SrIn (I4/mmm, no. 139) / r2SCAN / absorption of a small sphere in water (400 to 700 nm) 26 μm²/μm³ / absorption of a small sphere in water (700 to 1350 nm) 5.6 μm²/μm³
Bi₃Se₄ (Cmmm, no. 65) / r2SCAN+rVV10 / elastic constant (C44) 12.3 GPa / elastic constant (C55) 29.2 GPa / elastic constant (C66) 12.5 GPa
FeGeIrO₆ (P3̄1c, no. 163) / r2SCAN+U / sizes of spin moments (with spin-orbit coupling, Fe) 4.02 μB / sizes of spin moments (with spin-orbit coupling, Ir) 0.62 μB / net spin moment (with spin-orbit coupling) 3.22 μB per formula unit
RbMnAtO₆ (P312, no. 149) / r2SCAN / sizes of spin moments (with spin-orbit coupling, Mn) 2.41 μB
La₂NiSb₄ (P4̄m2, no. 115) / r2SCAN+rVV10 / plasma frequency 3.40 eV / rms Fermi velocity 5.01 ×10⁵ m/s / resistivity times mean free path 22.6 ×10⁻¹⁶ Ω m² / lowest plasma frequency 1.23 eV / highest plasma frequency 4.07 eV / resistivity times mean free path along best axis 15.9 ×10⁻¹⁶ Ω m²
CaLaMnRuO₆ (Pc, no. 7) / r2SCAN+U / site moments (Mn) 3.99 μB / site moments (Ru) -1.40 μB
K₃PaU₂As₆ (C2/m, no. 12) / r2SCAN+rVV10 / energy above hull 26 meV/atom / cohesive energy 4.22 eV/atom / density 6.01 g/cm³ / formation energy with spin-orbit coupling -0.906 eV/atom
RhS₂Br₁₂ (R3̄m, no. 166) / r2SCAN+rVV10 / plasma frequency 1.14 eV / rms Fermi velocity 1.85 ×10⁵ m/s / resistivity times mean free path 81.7 ×10⁻¹⁶ Ω m² / lowest plasma frequency 1.06 eV / highest plasma frequency 1.18 eV / resistivity times mean free path along best axis 78.8 ×10⁻¹⁶ Ω m²
C₁₇H₁₅NNiO₅S (P1̄, no. 2) / r2SCAN+rVV10 / net magnetic moment 0.00 μB/atom
Zr₅O₂N₅ (Cm, no. 8) / r2SCAN (remark: metallic, and in good metals electrons carry most of the heat) / bulk over shear modulus 1.91 / longitudinal sound speed 7.89 km/s / transverse sound speed 4.38 km/s / mean sound speed 4.88 km/s / Debye temperature 635 K / minimum lattice thermal conductivity 1.8 W/(m K)
Tl₄Ce₃InSe₈ (R3̄m, no. 166) / r2SCAN+rVV10 / states at the Fermi level per eV per atom of its element (Tl 6s) 0.002 / states at the Fermi level per eV per atom of its element (Tl 6p) 0.009 / states at the Fermi level per eV per atom of its element (Ce 5d) 0.021 / states at the Fermi level per eV per atom of its element (Ce 4f) 1.67 / states at the Fermi level per eV per atom of its element (In 5s) 0.067 / states at the Fermi level per eV per atom of its element (In 5p) 0.004
Ba₅Al₃F₁₉ (I4/m, no. 87) / HSE06 / calculated least direct gap 9.30 eV / calculated band gap with spin-orbit coupling 9.27 eV
Ni₇GaAs₂Te₂ (I4/mmm, no. 139) / r2SCAN / absorption of a small sphere in water (400 to 700 nm) 20 μm²/μm³ / absorption of a small sphere in water (700 to 1350 nm) 3.1 μm²/μm³
Sc8CO3S3 (R-3m) / r2SCAN / reflectance (450 nm) 31 % / reflectance (550 nm) 46 % / reflectance (633 nm) 51 % / reflectance (650 nm) 53 %
ZnGa₂TeS₃ (P1, no. 1) / r2SCAN / elastic constant (C24) -7.8 GPa / elastic constant (C25) 0.1 GPa / elastic constant (C26) 3.9 GPa / elastic constant (C34) -7.2 GPa / elastic constant (C35) -6.6 GPa / elastic constant (C36) -0.4 GPa
CsCaAsS₄ (P2₁/m, no. 11) / r2SCAN+rVV10 / field gradient Vzz (Cs) 6.28 ×10²¹ V/m² / field gradient's asymmetry (Cs) 0.31 / quadrupole coupling size (Cs) 0.521 MHz / highest NQR line (Cs) 0.111 MHz / field gradient Vzz (Ca) 1.67 ×10²¹ V/m² / field gradient's asymmetry (Ca) 0.88
Heusler Pd₂TiAl / r2SCAN / elastic constant (C11) 189 GPa / elastic constant (C12) 163 GPa / elastic constant (C44) 58.8 GPa
SnIrS3 (P21/m) / HSE06 / calculated band gap 0.00 eV
SrRh₄Ga₆ (P6̄m2, no. 187) / r2SCAN / colour CIELAB (L*) 82 / colour CIELAB (a*) 2 / colour CIELAB (b*) 3 / colour CIELAB (C*) 3
Mg₂HfRh₅B₂ (P4/mbm, no. 127) / r2SCAN / absorption of a small sphere in water (400 to 700 nm) 16 μm²/μm³ / absorption of a small sphere in water (700 to 1350 nm) 6.7 μm²/μm³
TiV₈Mo₃ (P3m1, no. 156) / r2SCAN / states at the Fermi level 0.56 per eV per atom
AgGa6Al2 (P-6m2) / r2SCAN / states at the Fermi level per eV per atom of its element (Ag 4d) 0.063 / states at the Fermi level per eV per atom of its element (Ga 4s) 0.12 / states at the Fermi level per eV per atom of its element (Ga 4p) 0.29 / states at the Fermi level per eV per atom of its element (Al 3p) 0.25
Y₂RuSn₂ (C2/m, no. 12), 119Sn Mössbauer effect / r2SCAN / mean isomer shift against CaSnO3 or SnO2 1.77 mm/s
HfPd2Zn (P4/mmm) / r2SCAN / formation energy -0.63 eV/atom